Task: estimate the DFT-HSE06 result for monoclinic Sn2GeO6 (P2_1/c).
Answer: calculated least direct gap 2.93 eV and calculated band gap with spin-orbit coupling 2.94 eV